DFT results

With r2SCAN, we obtain for polar orthorhombic (Pca21) HfO2 with uncompensated vacancies on 1.56% of the O sites ((001) film at -2% biaxial strain, Hf32O63 cell, single domain, axis 1 the long one and 3 along the polarization as counted from fluorite) (remark: not checked against measurements) an effective thin-film piezoelectric coefficient d33,f (substrate-clamped, along the surface normal) of -1.84 pm/V. Calculations on the reaction O-H* + HfCpCl3 → O-Hf(C5H5)Cl2* + HCl (HfCpCl3 = trichloro(cyclopentadienyl)hafnium) on amorphous Al2O3 with 7.2 OH per nm² (1.11 nm² cell, gas at 10 Pa) with transition-state theory on HSE06-D3(BJ)//r2SCAN+rVV10 (remark: not checked against measurements; one patch of a glass that a learned potential made; other bonds change too; the slab has a lower form; with estimated vibrations) yield an Arrhenius activation energy of the gaseous product's desorption step, 250 °C of 0.50 eV and a log10 of the desorption rate constant of the gaseous product in s⁻¹ at 250 °C of 10.5.